adatom of Cl on free-standing monolayer ZrNCl (β) | HSE (remark: not checked against measurements) | binding energy of the free neutral atom to the sheet (positive if bound): 0.08 eV